amorphous In-Zn oxide (In:Zn = 1:3), Zn atom (bonded to 4 O; 3.06 Å from the defect) at interstitial H (charge -1; as H on metal; nearest metals Zn at 1.6 Å, Zn at 1.7 Å, Zn at 2.8 Å, Zn at 3.1 Å and Zn at 3.2 Å) by HSE06 on r2SCAN geometries (remark: such values missed their lab check; a learned potential made the glass; usually not the lowest form at this charge; includes a lasting rearrangement of the glass) -> quadrupole coupling C_Q of ⁶⁷Zn 24.8 MHz
HfN in Fm-3m, free-standing 0.65 nm thick (111) film, 5 atomic layers, both faces Hf-terminated by PBEsol on rescaled r2SCAN geometries -> largest atomic magnetic moment 0.28 μB, lowest atomic magnetic moment (negative if opposed to the largest) -0.01 μB, net sum of the atomic magnetic moments (per 5-atom cell) 0.55 μB
β-Si3N4(0001) (NH2: 6.0/nm², NH: 6.0/nm²), reaction N-SiBr3* + NH3 → N-SiBr2(NH2)* + HBr (co-reactant's ligand exchange; following N-H* + SiBr4 → N-SiBr3* + HBr; the grafted Si is bonded to one NH of the surface), 1.50 nm² cell by r2SCAN+rVV10 -> change in the cell's outward dipole (after the step, with any gaseous product gone, from the surface before the step) 0.03 e Å
surface-hydroxylated m-HfO2(-111) (2.3 OH_t and 2.3 OH_br per nm²), surface O atom (bonded to Hf, and to Sn of the adsorbate; accepting an H bond from O; level with the adsorbate-free surface's top heavy atom) beside the adsorbed product of the step O-H* + Sn(NMe2)4 → O-Sn(NMe2)3* + HNMe2, coverage 0.76 per nm² by PBEsol ΔSCF on r2SCAN+rVV10 geometries (remark: its lab check passed, but had no case like this; the product may have lower forms) -> core-level O 1s binding energy (from the vacuum level of the adsorbate-free surface, calibrated to one measured line) 534.96 eV, core-level O 1s binding-energy shift (relative to the substrate's own line) -0.38 eV
RuF4 adsorbed on the Al/Ru termination of RuAl(110) by r2SCAN+rVV10//rev-vdW-DF2 (remark: the same calculation in rev-vdW-DF2 missed its lab check; the energy of spin polarization is rev-vdW-DF2's; some starts fell apart, so it may be short-lived; the slab's lower magnetic state isn't used) -> adsorption energy (negative if bound) -5.11 eV, formation energy (against Ru(s), HF(g) and H2(g)) -1.54 eV
the aqueous equilibrium [B(C2H4NO2)(OH)2] + C2H5NO2 ⇌ [B(C2H4NO2)(C2H5NO2)(OH)2], ligand, in any protonation state: glycinate by DLPNO-CCSD(T)/CBS//B3LYP-D4 plus ωB97M-V/SMD solvation with no outer waters (remark: not checked against measurements, and ωB97M-V/SMD's mean absolute error on binding constants is 9.3 log units) -> log10 of the equilibrium constant at 25 °C -5.3
rhombohedral LaAlO3, substitutional silicon on the aluminum site adjacent to substitutional nitrogen on the oxygen site, in its lowest form at each charge by hybrid DFT (HSE06) (remark: rough, as the host's stress is far from linear; it may have changed its form; not checked against measurements) -> change in formation energy at -2% biaxial strain in the (001) plane (charge 0) -102 meV
gas-phase dissociation PCl2(NEt2) → PCl(NEt2) + Cl by CCSD(T)//ωB97X-D3(BJ) (remark: not checked against measurements) -> bond dissociation energy at 0 K 3.48 eV
Si(100)-2×1 with the dangling bond of every dimer atom saturated by one Cl, etch step (*Si)2SnCl2 + Cl2(g) → (*Si)SnCl3 + *SiCl (Cl2 breaking the Sn-Si back bond; once the site has reacted with 1 Cl2; Sn in place of the reacting Si atom), 1.18 nm² cell by r2SCAN+rVV10 (remark: includes the strain of a crowded layer; its k-points omit Γ, so the gap may be too wide) -> highest occupied level of the slab (before the step, relative to vacuum) -6.19 eV, lowest unoccupied level of the slab (before the step, relative to vacuum) -4.85 eV
amorphous ternary oxide containing indium and gallium in a mole ratio of 3 to 1, In atom (bonded to 6 O; 2.41 Å from the defect) at interstitial H (charge +1; as a hydroxyl; nearest metals In at 2.4 Å, In at 2.4 Å, In at 2.8 Å, In at 2.9 Å and In at 2.9 Å) by DFT (r2SCAN) (remark: such values missed their lab check, which had only other elements; a learned potential made the glass) -> quadrupole coupling C_Q of ¹¹⁵In 207 MHz, field-gradient asymmetry η 0.51
stepped Nb(110) with a close-packed step and a single Nb adatom by DFT-PBEsol (remark: the same calculation in r2SCAN+rVV10 missed its lab check on metal adatoms) -> adsorption energy at the step's foot, from the free atom (negative if bound) -7.257 eV
cubic SrTiO3 (Pm-3m) with F/(F+O) = 4.17% (2.1×10²¹ cm⁻³), periodic array of neutral dopants, at the undoped r2SCAN lattice, no spin-orbit coupling by DFT (r2SCAN) (remark: not checked against measurements; forms that distort the whole host were lower) -> number of free electrons per dopant 1
wurtzite AlN in P63mc, substitutional zinc on the aluminum site adjacent to substitutional gallium on the aluminum site, charge +1, spin 1, about Cs symmetry, nucleus: Al with 4 N at 1.87 to 1.91 Å, 1.91 Å from the atom with the most spin, mean of 2 alike by DD-PBE0 on HSE06 geometries (remark: the isotropic part lacks core polarization) -> isotropic ²⁷Al hyperfine coupling a -11.5 MHz, axial ²⁷Al hyperfine coupling b (A∥ = a + 2b) 0.59 MHz
bare ZrN(100) surface, ordered monolayer of the phosphonic acid C12H27O3P (R-PO(OH)2 → RPO3H* + ½ H2, R = dodecyl), 3.18 molecules per nm², 1 per cell by BEEF-vdW on rev-vdW-DF2 geometries (remark: this kind of calculation missed its lab check; such changes were mostly too negative) -> change in work function on coating 0.25 eV
amorphous In-Ga-Zn-O (In:Ga:Zn = 10:1:1), O atom (bonded to 3 In; 3.09 Å from the defect) at interstitial H (charge -1; as a hydroxyl; nearest metals In at 2.6 Å, In at 2.6 Å, In at 2.7 Å, In at 2.8 Å and In at 3.1 Å) by HSE06 on r2SCAN geometries (remark: such values missed their lab check; a learned potential made the glass; it may ionize in a larger cell; metals trap two of the electrons, and in HSE06 such forms are almost never as stable as charge +1) -> quadrupole coupling C_Q of ¹⁷O 5.10 MHz
Rh atom dissolved interstitially in amorphous TiSi2O6, charge +2, Fermi level at mid-gap, mean over cells' lowest sites by r2SCAN+rVV10 on r2SCAN geometries (remark: not checked against measurements; a learned potential made the glass) -> solution energy (against bulk Rh) 2.29 eV, solution energy (against a free Rh atom) -3.49 eV
amorphous ternary oxide containing gallium and zinc in a mole ratio of 2 to 1, O atom (bonded to 3 Ga; 3.19 Å from the defect) at an O vacancy holding one H (charge +1; as H on metal; the missing O was bonded to 2 Ga and 1 Zn; nearest metals Ga at 1.7 Å, Zn at 1.8 Å, Ga at 3.0 Å, Zn at 3.3 Å and Ga at 3.5 Å) by LAK on r2SCAN geometries (remark: such values missed their lab check; a learned potential made the glass) -> quadrupole coupling C_Q of ¹⁷O 4.81 MHz
amorphous In-Ga-Zn-O (In:Ga:Zn = 2:1:3), O atom (of a hydroxyl; neighbours Zn at 2.00 Å (which has 4 O), In at 2.14 Å (5 O), In at 2.15 Å (5 O); H at 0.980 Å; 0.98 Å from the defect) at an O vacancy with two H 3.6 and 3.9 Å away (charge +2; as one H on metal and a hydroxyl; the missing O was bonded to 1 In and 3 Zn; the metals nearest to the vacant site are Zn at 1.7 Å, Zn at 2.2 Å, Zn at 2.2 Å, In at 2.5 Å and Zn at 3.0 Å) by DFT (r2SCAN) (remark: not checked against measurements; a learned potential made the glass; without the cell's charged background, about 0.2 eV higher per unit of positive charge; with the core hole its sign may differ) -> initial-state O 1s binding-energy shift (relative to its element's mean in the defect-free film) 1.28 eV, initial-state O 1s binding-energy shift (relative to the same atom without the defect) 1.61 eV
clean Ir(111), ordered monolayer of the thiol C7H8S (R-SH → RS* + ½ H2, R = benzyl), 4.49 molecules per nm², 2 per cell by optB88-vdW on rev-vdW-DF2 geometries (remark: this kind of calculation missed its lab check; such changes were mostly too negative; noisy by about 0.05 eV) -> change in work function on coating -1.97 eV
amorphous ternary oxide containing indium and zinc in a mole ratio of 1 to 1, Zn atom (bonded to 4 O; to 5 O without the defect; 2.15 Å from the defect) at an O vacancy with one H 2.3 Å away (charge -1; as H on metal; the missing O was bonded to 1 In and 3 Zn; the metals nearest to the vacant site are In at 1.9 Å, Zn at 2.0 Å, Zn at 2.2 Å, Zn at 2.2 Å and In at 3.0 Å) by LAK on r2SCAN geometries (remark: such values missed their lab check; a learned potential made the glass; it may ionize in a larger cell; metals trap two of the electrons, and in HSE06 such forms are almost never as stable as charge +1; the sign means little, as η is near 1) -> quadrupole coupling C_Q of ⁶⁷Zn -26.6 MHz
antipolar orthorhombic (Pbca) Hf0.5Zr0.5O2 with Y on 6.25% of the cation sites and W on 3.12% of the cation sites, stress-free, one quasi-random Zr15Hf14Y2WO64 cell by r2SCAN+rVV10 -> effective coordination number of W 6.6, mean bond length of W 1.982 Å, effective coordination number of O 3.4, mean bond length of O 2.135 Å
clean Pt(111), ordered monolayer of the alkyne C12H5F17 (R-C≡CH → RCC* + ½ H2, R = 1H,1H,2H,2H-perfluorodecyl), 3 molecules per nm², 1 per cell by rev-vdW-DF2 (remark: this kind of calculation missed its lab check; such tilts were far too large) -> tilt of the tails from the surface normal 47 degrees
amorphous In-Ga-Zn-O (In:Ga:Zn = 2:3:1), O atom (bonded to 1 In and 2 Ga; 1.73 Å from the defect) at an O vacancy holding two H (charge +2; as one H on metal and a hydroxyl; the missing O was bonded to 1 In and 2 Ga; nearest metals Ga at 1.8 Å, In at 2.2 Å, Ga at 2.5 Å, Ga at 3.4 Å and Ga at 3.8 Å) by DFT (r2SCAN) (remark: not checked against measurements; a learned potential made the glass; without the cell's charged background, about 0.2 eV higher per unit of positive charge; with the core hole its sign may differ) -> initial-state O 1s binding-energy shift (relative to its element's mean in the defect-free film) 0.00 eV, initial-state O 1s binding-energy shift (relative to the same atom without the defect) 0.79 eV
amorphous Ga2O3, O atom (neighbours Ga at 1.82 Å (which has 5 O), Ga at 1.92 Å (5 O), Ga at 1.98 Å (5 O); 2.2 Å from the defect) at an O vacancy (charge 0; the missing O was bonded to 3 Ga; nearest metals Ga at 1.4 Å, Ga at 1.5 Å, Ga at 2.8 Å, Ga at 3.2 Å and Ga at 3.3 Å) by HSE06 on r2SCAN geometries (remark: such values missed their lab check; a learned potential made the glass; the sign means little, as η is near 1) -> quadrupole coupling C_Q of ¹⁷O 2.67 MHz, field-gradient asymmetry η 0.94
W occupying an Al site at the coincidence-site-lattice Σ5 (310)[001] symmetric tilt boundary in θ-CuAl2, one solute atom per 0.91 nm² by DFT (r2SCAN) (remark: not checked against measurements) -> segregation energy from a substitutional site in bulk CuAl2 (negative if bound) (most stable site) -0.55 eV
NF3 on clean In0.5Ga0.5As(110), coverage 0.69 per nm², reacted: split into NF2 (on As) and F (on Ga and In), 1 F-N bond opened by ωB97M-V//r2SCAN+rVV10 (remark: the same calculation in r2SCAN+rVV10 missed its lab check; the alloy is an ordered stand-in; other products may be lower) -> reactive adsorption energy from the gas (negative if exothermic) -2.41 eV
ordinary Ge–Ge bond in the vicinity of the interface of nitrided GeO2 with (001) germanium, 1.1 Å into the Ge from interface 2, total charge 0, reaction: among the atoms of Ge-Ge + NH3, a step that breaks Ge-N, Ge-Ge and N-H and forms Ge-H, Ge-H, Ge-O and Ge-N by HISS (remark: one path at one site in one model; a more direct path may be much lower; an end point may not be fully relaxed; more than one step, with one saddle converged; not checked against measurements) -> energy of the transition state relative to the neutral site alone and NH3 in the gas 2.81 eV
Ru in P63/mmc, Ta-N pair (Ta on Ru's site and interstitial N), 96-site supercell by RPBE on rescaled r2SCAN geometries (remark: not checked against measurements; only an order of magnitude, with no vibrational entropy) -> log10 of the equilibrium pairing constant (the pairs' concentration over the product of the lone atoms', all per host atom, in dilute solution at 100 °C) 8.0, log10 of the equilibrium pairing constant (the pairs' concentration over the product of the lone atoms', all per host atom, in dilute solution at 400 °C) 4.8
substitutional indium (In_Hf) near the interface in an amorphous HfO2-on-In3GaZn2O8 stack, both layers amorphous, 0.7 Å into the amorphous HfO2 from interface 2, at a site bonded to 8 O by hybrid DFT (HSE06) (remark: one site in one model) -> net spin moment (charge state +1) 0.00 μB, length of the In atom's shortest bond, to O (charge state +1) 2.081 Å, intrinsic atomic orbital (IAO) charge of the In atom (charge state +1) 1.17 e
a single Au adatom at a close-packed step of Rh(100) by transition-state theory on RPBE with PBEsol's prefactor (remark: the same calculation in r2SCAN+rVV10 missed its lab check on barriers) -> rate per path of hopping along the step's foot (25 °C) 2.2e+07 s⁻¹, rate per path of hopping along the step's foot (100 °C) 2.3e+08 s⁻¹, rate per path of hopping along the step's foot (250 °C) 3.3e+09 s⁻¹, rate per path of hopping along the step's foot (400 °C) 1.5e+10 s⁻¹
CoSi in P213, freestanding (110) thin film (t = 0.62 nm), 12 atomic layers, both faces Si-terminated and cut 0.58 Å above the next Co/Si layer, with 3.7 H atoms/nm² adsorbed in an ordered layer on the top face by RPBE on rescaled r2SCAN geometries (remark: functionals differ widely on its moments) -> largest atomic magnetic moment 0.57 μB, lowest atomic magnetic moment (negative if opposed to the largest) -0.01 μB, net sum of the atomic magnetic moments (per 17-atom cell) 1.71 μB
amorphous In-Ga-Zn-O (In:Ga:Zn = 3:1:1), Ga atom (bonded to 4 O; 3.72 Å from the defect) at interstitial H (charge -1; as a hydroxyl; nearest metals Ga at 2.4 Å, In at 2.5 Å, In at 2.6 Å, Ga at 2.9 Å and In at 3.1 Å) by DFT (r2SCAN) (remark: such values missed their lab check; a learned potential made the glass; it may ionize in a larger cell; metals trap two of the electrons, and in HSE06 such forms are almost never as stable as charge +1; includes a lasting rearrangement of the glass) -> quadrupole coupling C_Q of ⁷¹Ga -21.5 MHz, field-gradient asymmetry η 0.50